| formula | space group | theory | hole-band spin splitting [meV] | magnitude of the conduction-band spin splitting [meV] |
|---|---|---|---|---|
| RbLiCrO4 | P31c | r2SCAN + SOC | 0.00 | 0.00 |